DFT results

Formula & Symmetry & Theory & Result \\
\hline
Y8NiAu2 & No. 12 & r2SCAN & states at the Fermi level per eV per atom of its element (Y 4d) 0.76; states at the Fermi level per eV per atom of its element (Ni 3d) 0.38; states at the Fermi level per eV per atom of its element (Au 5d) 0.075 \\
BiTa(P2O7)2 & P21/c & r2SCAN + SOC & valence spin splitting 0.00 meV; valence spin splitting coefficient α 0.00 eV Å; conduction spin splitting 0.00 meV; conduction spin splitting coefficient α 0.00 eV Å \\
V2WCr & No. 216 & r2SCAN & mean Bader basin volume (V) 10.9 Å³; mean Bader basin volume (W) 19.4 Å³; mean Bader basin volume (Cr) 12.3 Å³ \\
SrLa2B18 & No. 123 & r2SCAN & width of hyperbolic range 0.00 eV; mean interband ε2 from 800 to 2500 nm 6.8 \\
ScPdAl2 & No. 63 & r2SCAN & bulk modulus 113 GPa \\
Nb6Ru5Ir & No. 8 & r2SCAN & states at the Fermi level 0.51 per eV per atom \\
La2Mg16Pd & No. 160 & r2SCAN & resistivity times mean free path along worst axis 33.1 ×10⁻¹⁶ Ω m² \\
CaAcAlS4 & P21/m & r2SCAN & electron mass (along c) 0.38 m_e; electron mass (normal to the bc plane) 0.51 m_e; electron mass (along b) 0.71 m_e \\
Sc3Pt2Zn & P-3m1 & r2SCAN & mean Bader basin volume (Sc) 10.6 Å³; mean Bader basin volume (Pt) 28.0 Å³; mean Bader basin volume (Zn) 19.4 Å³ \\
NiPSe3 (nickel phosphorus triselenide) & No. 12 & r2SCAN+rVV10 & shear modulus 22.1 GPa; Young's modulus 55.0 GPa; Poisson ratio 0.24; density 5.05 g/cm³; hydrostatic bulk modulus 27.7 GPa; universal anisotropy index 5.6 \\
PrMg2Ni9 & No. 166 & r2SCAN & nearest neighbours (Ni–Ni) 2.38 Å; nearest neighbours (Mg–Ni) 2.80 Å; nearest neighbours (Pr–Ni) 2.81 Å \\
Ni2HfGeO6 & R3 & r2SCAN+U & net moment 0.0 μB per atom \\